DFT results

We ran r2SCAN meta-GGA on the SnIrRuMg (110) surface (F4̄3m, No. 216) (slab thickness = 8.9 Å) and found that its specific surface energy is 1.8 J m-2.

We ran PET-OMat-S (machine-learned potential) on the ZrInAgTe₃ (010) surface (P2₁/m, No. 11) (slab thickness = 4.1 Å) and found that its specific surface energy is 0.2 J m-2.

When RhSc₅Mg₄ (P4/mmm, No. 123) is calculated with PET-OMAD-S (machine-learned potential), the modulus of rigidity (Hill average) is 25.89 GPa, the Hill-averaged Young's modulus is 67.09 GPa, the elastic constant C11 is 86.45 GPa, the elastic constant C12 is 43.22 GPa, the elastic constant C13 is 48.65 GPa and the elastic constant C33 is 54.59 GPa.

We ran GGA-PBEsol on O incorporated on the B sublattice in Ir₅CrSc₂B₂ (P4/mbm, No. 127) (1 out of 8) and found that its electronic DOS in a window of about ±0.4 eV centered on the Fermi energy is 0.552 states/eV per atom, its spin polarization around the Fermi energy is 45.86 %, its total spin moment per cell is 7.524 μB and its highest spin magnetic moment among all atomic sites is 2.019 μB.

When Pb incorporated on the Ga sublattice in ordered Zr₂Ga₀.₅Al₀.₅ (P4/mcc, No. 124) (1 out of 4) is calculated with DFT-LDA (remark: doubtful: it includes the strain energy of another functional's geometry), the substitution energy is 0.9 eV.

When the (010) surface of Y6N5F (C2/m) (5.2 Å film) is calculated with r2SCAN+SOC, the electronic DOS in a window of about ±0.2 eV centered on the Fermi energy is 0.676 states/eV per atom.

When Y₆As₂PS₃ (P1̄, No. 2) is calculated with r2SCAN meta-GGA, the unit cell dimension a is 4.004 Å, the b-axis length is 7.996 Å and the unit cell dimension c is 8.942 Å.

We ran GGA-PBEsol on Si substituting for P (site 1 of 2) in Mg2Sn2P3As (C2) (1 in 12) (remark: doubtful) and found that its total spin moment per cell is 0.111 μB and its highest spin magnetic moment among all atomic sites is 0.035 μB.